First-principles data

r2SCAN meta-GGA predicts that a lead-on-gallium substitution in cubic Li2AuGa in F-43m, #216 (Pb doping level: 25%) has an electronic DOS in a window of about ±0.4 eV centered on the Fermi energy of 0.262 states/eV per atom.
SevenNet-0 (machine-learned potential) gives wurtzite BeTe a formation energy per atom of -0.39 eV/atom.
GGA-PBE gives a neutral vacancy on the tellurium sublattice in hexagonal TaNbS2Te2 in P-6m2, #187 (relative to the pure elements, supercell of 24 atoms) (remark: doubtful: it includes the strain energy of another functional's geometry) a formation enthalpy of 1.14 eV.
GGA-PBEsol gives HfSSe in C2/m (remark: doubtful: it includes the strain energy of another functional's geometry) a formation energy per atom of -1.46 eV/atom.
GGA-PBEsol gives the (010) face of monoclinic GaAl3N4 in Cm, #8 (4.7 Å slab) a surface energy per unit area of 2.35 J/m².
DFT-LDA predicts that a nitrogen-on-carbon substitution (site 2 of 2) in 4H-SiC (1 out of 16) (remark: doubtful: it includes the strain energy of another functional's geometry) has a substitution energy E_sub of -0.99 eV.
SCAN predicts that a neutral germanium antisite on the tin site (next to 1 Ge and 3 Sn) in rhombohedral Sn2Ge5Si in R3m, #160 (relative to the pure elements, supercell of 32 atoms) (remark: doubtful: it includes the strain energy of another functional's geometry) has a formation enthalpy of -0.30 eV.
WC predicts that the (11-20) face of trigonal MgCdZnTe3 in P3m1, #156 (4.5 Å slab) has an EA of 3.13 eV.